First-principles data

formula & space group & system & method & remark & result \\
\hline
magnesium germanide(10$\bar{1}$0) surface & P$\bar{6}$2m, No. 189 & 18.5 Å film & HSE12 & doubtful: it includes the strain energy of another functional's geometry & γ$_{surf}$ 0.90 J/m^2 \\
intermetallic Cu$_{4}$Al & C2/m, No. 12 & - & DFT (PBEsol) & - & length of lattice vector a 4.537 Å; cell parameter along the b axis 2.616 Å; c-axis length 10.31 Å; density ρ 7.714 g/cc; mean distance to the closest neighbouring atom 2.527 Å; mean bond length at the Cu site for 12-fold coordination 2.575 Å \\
intermetallic ScAuAg & - & (110) thin film, about 7 Å thick, with Cd for the outermost Ag & r2SCAN meta-GGA & - & workfunction 4.28 eV \\
RhPdAs (rhodium palladium arsenide) & P4/nmm, No. 129 & (100) face, 9.6 Å film & MS-B86bl & - & density of states within about 0.2 eV of the Fermi energy 0.478 states/eV per atom \\
intermetallic MgTiIrPt & I$\bar{4}$m2, No. 119 & - & OFR2 & doubtful: the average over energy may be far from the value at the Fermi level itself, and can even change the other way & density of states within about 0.4 eV of the Fermi energy 0.355 states/eV per atom \\
BaSrCuGe & R3m & - & DFT-LDA & - & density of states within about 0.2 eV of the Fermi energy 0.836 states/eV per atom; average v$_{F}$ 2.488 10⁵ m/s \\
TaNiGe (tantalum nickel germanide) & P$\bar{6}$2m, No. 189 & neutral Va$_\text{Ni}$ defect, 27-atom cell & r2SCAN meta-GGA & - & density of states within about 0.4 eV of the Fermi energy 0.575 states/eV per atom \\
intermetallic PdAu$_{2}$Sn$_{2}$ & C2/c, No. 15 & - & rev-vdW-DF2 & - & computed VBM–CBM gap 0.00 eV \\
magnesium metagermanate ilmenite & - & Mo$_\text{Mg}$ defect, 1 in 8 & EV93 & - & M$_{tot}$ per cell 2.074 μB; largest local spin magnetic moment μ$_{spin}$ 1.851 μB \\
intermetallic Co$_{2}$PtNi$_{4}$ & Imm2, No. 44 & - & r2SCAN meta-GGA & - & net magnetization 1.03 Bohr magnetons per atom \\
K$_{2}$PdHg$_{2}$Cl$_{8}$ (potassium palladium mercury chloride) & C2/m, No. 12 & - & HSE06 hybrid DFT & - & atomic volume 29.3 Å3/atom \\
SeS$_{7}$ & P1, No. 1 & - & HSE03 & - & electron band mass 0.70 m0 \\
TaVSi (tantalum vanadium silicide) & P$\bar{6}$2m, No. 189 & - & DFT (PBEsol) & - & net magnetization 0.09 Bohr magnetons per atom \\
tungsten(III) oxide & R$\bar{3}$c, No. 167 & - & HSE06 hybrid DFT & - & density of states within about 0.4 eV of the Fermi energy 0.070 states/eV per atom \\
intermetallic Ti$_{5}$Zn$_{2}$Al(100) surface & I4/mmm, No. 139 & 9.9 Å film & r2SCAN meta-GGA & - & density of states within about 0.2 eV of the Fermi energy 1.112 states/eV per atom \\
intermetallic La$_{8}$AgCu$_{2}$(110) surface & C2/m, No. 12 & 14.9 Å film & r2SCAN meta-GGA & - & workfunction 2.65 eV \\
intermetallic YSc$_{2}$Pd$_{3}$(110) surface & P4/mmm, No. 123 & 9.4 Å film & HSE06 hybrid DFT & - & workfunction 3.32 eV \\
intermetallic Mg$_{4}$Sn$_{3}$ & Immm, No. 71 & - & DFT (PBEsol) & - & density of states within about 0.4 eV of the Fermi energy 0.408 states/eV per atom \\
In$_{7}$GaSe$_{8}$ (indium gallium selenide) & P3m1, No. 156 & neutral Va$_\text{In}$ defect (site 7 of 7), 48-atom cell & r2SCAN+D4 & doubtful & M$_{tot}$ per cell 0.331 μB; largest local spin magnetic moment μ$_{spin}$ 0.023 μB \\
Cu3Au-type Pt$_{3}$In(311) surface & - & 4.8 Å film & r2SCAN+SOC & doubtful: it includes the strain energy of another functional's geometry & γ$_{surf}$ 1.68 J/m^2 \\
intermetallic Sr$_{4}$IrAu(101) surface & P4/mmm, No. 123 & 16.9 Å film & DFT (PBEsol) & - & γ$_{surf}$ 0.47 J/m^2 \\
SrPdAs (strontium palladium arsenide) & Cmcm, No. 63 & - & r2SCAN+SOC & doubtful & density of states within about 0.4 eV of the Fermi energy 0.562 states/eV per atom \\
SrW$_{2}$S$_{6}$ (strontium tungsten sulfide) & C2/m, No. 12 & - & DFT (PBEsol) & - & atomic volume 23.1 Å3/atom \\
Ti7Nb3Ga3Sb3 & P-62m & neutral Sb vacancy, 32-atom cell & r2SCAN meta-GGA & doubtful: the average over energy may be far from the value at the Fermi level itself, and can even change the other way & density of states within about 0.4 eV of the Fermi energy 0.843 states/eV per atom \\